Calculated properties

crystal & system & method & remark & BE(Al 2p3/2) relative to E$_{vac}$ of the surface prior to adsorption (single-line experimental calibration) [eV] \\
\hline
hydroxyl-terminated α-Al$_{2}$O$_{3}$(0001) at a bridging OH coverage of 15.3 nm⁻² & surface Al atom (bonded to 5 O, and to F of the adsorbate; 0.9 Å below the adsorbate-free surface's top heavy atom) beside reacted PF5 (split into F4HOP (with OH from the slab, with no bond to the surface) and F (on Al)), at a coverage of 0.73/nm² & r²SCAN ΔSCF on r²SCAN+rVV10 geometries & its lab check passed, but had no case like this; its calibration, in a metal, may not carry over; other products may be lower & 77.67 \\